cubic diamond (C), Li_C defect, charge 0, spin 3/2, about C3v symmetry, nucleus: C with 4 C at 1.53 to 1.55 Å, 2.33 Å from the atom with the most spin, mean of 3 alike; PBEsol on HSE06 geometries; isotropic ¹³C hyperfine coupling constant 9.55 MHz; ¹³C anisotropic hyperfine parameter b (A∥ = a + 2b) 1.98 MHz; net spin within the atom's Voronoi cell 0.044 electrons